Crystal & Symmetry & Functional & Remark & ΔE$_{mix}$ vs. Pm$\bar{3}$n Nb$_{3}$Si and Pm$\bar{3}$n Ta$_{3}$Si [meV atom⁻¹] \\
\hline
NbTa$_{5}$Si$_{2}$ & P$\bar{4}$m2 & DFT-HSE06 & doubtful: the cell and its end members may not have kept one structure & -5.379 \\